{"compound": "gaseous NCl", "system": "name: nitrogen monochloride", "method": "binary-encounter-Bethe (BEB) theory on G0W0 levels//ωB97X-D3(BJ)", "remark": "not checked against measurements", "electron-impact total ionization cross section (TICS) at 100 eV [Å²]": 4.76, "electron-impact total ionization cross section (TICS) at 200 eV [Å²]": 3.83, "electron-impact total ionization cross section (TICS) at 500 eV [Å²]": 2.27, "electron-impact total ionization cross section (TICS) at 1000 eV [Å²]": 1.38}
{"compound": "near-interface O vacancy complexed with 2 H atoms at GeO2/Ge(001)", "system": "0.4 Å into the a-GeO2 from interface 1", "method": "r2SCAN", "remark": "one site in one model; not checked against measurements", "ΔE_pass (molecular H2 reference, EF at Ge midgap, negative if exothermic) [eV]": -0.69}
{"compound": "amorphous HfO2 on amorphous In3GaZn2O8", "system": "In atom (bonded to 6 O at 2.16 to 2.36 Å; 1.7 Å from the defect's centre; 1.0 Å into the amorphous In3GaZn2O8 from the interface) at an O vacancy with added 2 H (charge +4; at the interface) in a stack", "method": "r2SCAN ΔSCF on HSE06 geometries", "remark": "atoms' shifts narrowly missed their lab check; one small model of the interface; includes a wider rearrangement of the stack; the passivant doesn't stay bonded at the defect", "In 3d core-level shift with respect to the mean binding energy in the interior of a-In3GaZn2O8 without the defect [eV]": 1.28}
{"compound": "the reaction Si2Cl6* → SiCl2SiCl3* + Cl* on Si-terminated Mo3Si(110) precovered with 3.0 PF3 per nm²", "system": "1.35 nm² cell", "method": "RPBE//rev-vdW-DF2", "remark": "the layer rearranges into a higher form than its reference, and a lower one may exist; any barrier to entering the layer is left out", "transition-state energy relative to the gas-phase reactant [eV]": 2.37}